r²SCAN with half a core hole run on non-crystalline In-Ga oxide of metal composition In:Ga = 1:2, O atom (neighbours Ga at 1.94 Å (which has 5 O), In at 2.20 Å (6 O), In at 2.22 Å (5 O), In at 2.46 Å (5 O); 1.55 Å from the defect) at an O vacancy (charge 0; the missing O was bonded to 2 In and 1 Ga; nearest metals Ga at 1.6 Å, In at 1.7 Å, In at 2.7 Å, In at 2.9 Å and Ga at 3.4 Å), 1 eV smearing, energy calibration from the experimental ZnO peak position (remark: such values missed their lab check; a learned potential made the glass) finished: X-ray absorption onset E_onset at the O K edge (0.25 Mb criterion) = 530.62 eV, E_centroid (O K-edge XAS, 528–548 eV) = 538.64 eV, X-ray absorption peak energy Ep (O K edge, 1st of 5 peaks) = 531.5 eV, E_peak (O K-edge XAS, 2nd of 5 peaks) = 534.7 eV, energy of the 3rd of 5 peaks in the O K-edge XAS spectrum = 537.0 eV, O K-edge XANES peak energy (peak 4 of 5) = 539.4 eV